According to r2SCAN with HSE06 band edges, N on the O site (N(O)) in fergusonite YNbO₄ (No. 15) (crystallographic site 8f, atomic coordinates (0.25, 0.47, 0.2)) has a luminescence band width at 300 K for capture of an electron by the defect with charge 0 of 0.68 eV.
At the r2SCAN with HSE06 band edges level, Cl on the O site (Cl(O)) in Ba₄Nb₂O₉ (No. 176) (12i site at (0.11, 0.36, 0.61)) shows an emission bandwidth at 300 K for hole capture by a center of charge 0 of 0.66 eV.
At the r2SCAN with HSE06 band edges level, P on the S site (P(S)) in alpha-Tb₂S₃ (Wyckoff 4c, x = 0.12, y = 0.25, z = 0.94) shows an emission bandwidth at 300 K for hole capture by a center of charge -1 of 0.33 eV.
At the r2SCAN with HSE06 band edges level, W on V's site in β-AgVO3 (Cm) (site 2a at 0.42 0 0.64) (remark: further charges may be stable) shows an emission bandwidth at 300 K for hole capture by a center of charge 0 of 0.49 eV.
At the r2SCAN with HSE06 band edges level, a Na vacancy (V(Na)) in NaBa₃TaO₆ (No. 167) (remark: further charges may be stable) shows a luminescence band width at 300 K for capture of an electron by the defect with charge 0 of 0.66 eV.
According to r2SCAN with HSE06 band edges, Hf vacancy in Ba2HfTiO6 (P4mm) (remark: further charges may be stable) has a luminescence band width at 300 K for capture of an electron by the defect with charge 0 of 0.74 eV.
According to r2SCAN+rVV10 with HSE06 band edges, vanadium on the Cd site in Cd₄TeSe₂S (No. 121) has an emission bandwidth at 300 K for hole capture by a center of charge 0 of 0.32 eV.
According to HSE06, Zr on Sc's site in cubic Sc2O3 (Ia-3) (site 8a at 0 0 0) has an emission bandwidth at 300 K for hole capture by a center of charge 0 of 0.68 eV.